Within r2SCAN+rVV10, GeAs4Se8 (#216) is found to have an elongation of the equilibrium shape of 1, a flatness of the equilibrium shape of 1, a share of the equilibrium shape on its main form of face of 66 %, a mean surface energy of the equilibrium shape of 0.259 J/m², a formation energy of a 5 nm particle of -0.075 eV per atom and a sphericity of the equilibrium shape of 0.94.